{"formula": "gaseous MnI(CO)3", "case": "name: tricarbonyliodomanganese", "xc": "ωB97X-D3(BJ)", "remark": "a ground state's spin is unsure", "Mn-I distance [Å]": 2.432, "Mn-C distance (center to ligand) [Å]": 1.815, "C-Mn-C angle [degrees]": 91, "smallest C-Mn-I angle [degrees]": 123, "largest C-Mn-I angle [degrees]": 126}
{"formula": "gaseous MnI2", "xc": "PBE0-D3(BJ)", "Mn-I distance (centre to ligand) [Å]": 2.519, "intrinsic atomic orbital charge on the central Mn [e]": 1.16, "Bader charge on the central Mn [e]": 1.13}